Within r²SCAN, C at the bcc Mo Σ13 (510)[001] symmetric tilt boundary (one Mo atom replaced by solute per 0.76 nm² of GB, 1.4 Å from the boundary plane) (remark: this method missed its lab check; the solute relaxes over 1 Å off that site) is found to have a segregation energy from an interstitial site in bulk Mo (negative if bound) of -0.74 eV.